Computed values

* PdPtGe2 (Pmn21, no. 31): PBEsol lattice constant a 3.641 Å, lattice constant b 5.731 Å, lattice constant c 6.139 Å, density 11.59 g/cm³, mean distance to the nearest neighbour 2.485 Å, shortest distance between two atoms 2.480 Å